{"formula": "ScTl2BiS4", "sg": "P2/m, monoclinic", "case": "Cd-for-Bi substitution (CdBi), 1 in 4", "xc": "mBEEF", "remark": "doubtful: it includes the strain energy of another functional's geometry", "substitution energy [eV]": 0.4}
{"formula": "Ti2Ag", "sg": "I4/mmm, tetragonal", "case": "Au-for-Ti substitution (AuTi), 1 in 18", "xc": "PBEsol", "substitution energy [eV]": -0.2}